Simulation summary

We ran r2SCAN+rVV10 on a surface Si atom (bonded to 3 N, and to S of the adsorbate; 0.3 Å below the adsorbate-free surface's top heavy atom) beside intact adsorbed H2S on clean β-Si$_{3}$N$_{4}$(0001) surface (areal coverage of 0.67 per square nanometer) (remark: the surface is metastable, as it has a lower form; at best metastable, as a reacted form is lower) and found that its minimum bond distance r$_{min}$(Si–N) is 1.62 angstrom, its longest Si-N bond distance is 1.79 angstrom and its interatomic distance of the Si-S bond (substrate to adsorbate) is 2.31 angstrom. We ran r2SCAN+rVV10 on a Si atom (in C5H15N2Si; bonded to 2 N and C, and to 2 W of the surface) of reacted SiMe2(NMe2)2 (split into C5H15N2Si (on W) and CH3 (on W)) on bare W(110) surface (areal coverage of 0.88 per square nanometer) (remark: other products may be lower) and found that its minimum bond distance r$_{min}$(Si–N) is 1.74 angstrom, its longest Si-N bond distance is 1.87 angstrom, its r(Si-C) is 1.91 angstrom, its minimum Si–W bond distance to the substrate is 2.55 angstrom, its longest Si–W bond length to the surface is 2.85 angstrom and its vertical position with respect to the top non-H surface atom prior to adsorption is 2.3 angstrom. We ran r2SCAN+rVV10 on a Si atom (in C6H19N3Si; bonded to 3 N, and to O of the surface) of reacted SiH(NMe2)3 (rearranged) on (111) surface of iridium with 25% of its fcc hollows occupied by oxygen in a 2×2 superstructure (areal coverage of 0.98 per square nanometer) (remark: other products may be lower) and found that its minimum bond distance r$_{min}$(Si–N) is 1.70 angstrom, its longest Si-N bond distance is 1.87 angstrom, its distance from adsorbate Si to the bonded surface O atom is 1.57 angstrom and its vertical position with respect to the top non-H surface atom prior to adsorption is 1.8 angstrom.